Simulation summary

Crystal & Space group & Case & Theory & Vacuum work function [eV] \\
\hline
BiPd (10-10) surface & P6$_{3}$/mmc & thickness t = 11.1 Å & DFT (PBEsol) & 4.27 \\
Cu2Sb-type MnAlGe (100) surface & - & thickness t = 5.8 Å & DFT (PBE) & 4.55 \\